Simulation summary

Crystal; Functional; Mean linear thermal expansion at 300 K in the full quasi-harmonic approximation by HSE06 [10⁻⁶/K]
olivine-type Ca2SiS4; fully quasi-harmonic phonons in HSE06 (with r2SCAN's k-mesh correction); 10.0